Computed values

We ran LDA on nickel tin hydride (NiSnH3) (space group #63) and found that its V/N is 10.7 Å3/atom. We ran PET-OMat-S (machine-learned potential) on Hf3Zr2C5 (space group R-3m) (+1% uniaxial strain along [0001]) and found that its V/N is 12.8 Å3/atom. We ran MACE-MPA-0 (machine-learned potential) on Ti2CN (space group P-3m1) (+2.25% uniaxial strain along [0001]) and found that its V/N is 10.0 Å3/atom. We ran r2SCAN on V3Co2NiSi3 (space group P3m1) and found that its V/N is 13.3 Å3/atom.